[evGW0@PBEsol] GaScO3 in R3c: computed band gap = 5.91 eV
[HSE06 hybrid DFT] InAl2GaBAs5 in Cm, +3% biaxial strain in the (001) plane, other dimensions held: computed band gap = 1.20 eV
[HSE06 hybrid DFT] BaGeS2 in Pm: computed band gap = 1.62 eV
[DD-r2SCANH] RbLiCd3O4 in Cm, -0.5% [010] uniaxial strain: computed band gap = 2.89 eV
[HISS] Al2Sn2Se3S in Fmm2, -3% [010] uniaxial strain: computed band gap = 0.00 eV
[evGW0@r2SCAN] CsRbNaP in P63mc: computed band gap = 1.07 eV
[vdW-DF-C09] SrCaAuP in F-43m: computed band gap = 0.38 eV
[HSEsol] ordered Mn2Ga0.5Al0.5 in Cmmm: computed band gap = 0.00 eV
[HSE06+D3(BJ)] SnPt2S4Se2 in P3m1, +3% [1-100] uniaxial strain: computed band gap = 0.56 eV
[HSE06 hybrid DFT] Zr2Ir in I4/mcm, +4.5% shear deformation between [100] and [001]: computed band gap = 0.00 eV [experimental value: unstrained Zr2Ir (I4/mcm): band gap = 0 eV (a metal, no gap)]
[DFT-LDA] In2GaAsSb2 in I-4m2: computed band gap = 0.00 eV
[r2SCAN meta-GGA] CuGaCl4 in I-4, -1% biaxial strain in the (001) plane: computed band gap = 2.40 eV